HSE06 run on Mg4AuZn3 (space group R-3m), Pt substituting for Au, 1 in 4 finished: density of states within about 0.4 eV of the Fermi level = 0.271 states/eV per atom
r²SCAN run on Rh₃MnSc₂ (100) surface (space group Cmmm, orthorhombic), 4.4 Å thin film finished: work function = 4.10 eV
GGA-PBEsol run on PdHfAs (10-10) surface (space group P-62m, hexagonal), 23.0 Å thin film finished: work function = 3.81 eV
mBEEF run on GaBiO₃ (001) surface (space group P2₁/c, monoclinic), 3.8 Å thin film finished: calculated band gap = 3.79 eV
HSE06 run on Ba2GaSn6 (space group Fm-3m), (110) surface, 10.8 Å film finished: density of states within about 0.2 eV of the Fermi level = 0.507 states/eV per atom
PET-OMAD-S (machine-learned potential) run on ordered Sn₀.₄₃₇₅Si₀.₀₆₂₅Ge₀.₅ (space group P1, triclinic), neutral Ge monovacancy (site 6 of 8), 32-atom host supercell, chemical potentials taken from the elemental phases finished: formation energy = 1.93 eV
LDA run on ordered InP₀.₅As₀.₅ (100) surface (space group Pmn2₁, orthorhombic), 6.3 Å thin film (remark: doubtful: it includes the strain energy of another functional's geometry) finished: surface energy = 0.76 J/m²
GGA-PBEsol run on WNb₂HfN₂ (space group P4mm, tetragonal), neutral Hf monovacancy, 24-atom host supercell, chemical potentials taken from the elemental phases finished: formation energy = 3.41 eV
r2SCAN+D3(BJ)+SOC run on ZnCu₆Pt₅ (001) surface (space group Immm, orthorhombic), 5.7 Å thin film (remark: doubtful: it includes the strain energy of another functional's geometry) finished: surface energy = 2.43 J/m²
HSE12 run on Zn₂La₄O (001) surface (space group I4/mmm, tetragonal), 7.3 Å thin film finished: calculated band gap = 0.00 eV
GGA-PBEsol run on AgPd₄Ca₅ (101) surface (space group P4/mmm, tetragonal), 3.4 Å thin film finished: work function = 3.12 eV
r²SCAN run on Au₅Hf₃ (110) surface (space group P4/mmm, tetragonal), 4.9 Å thin film finished: mean distance to the nearest neighbour = 2.777 Å, distance between the film's outermost nuclei = 2.714 Å, shortest distance between two atoms = 2.739 Å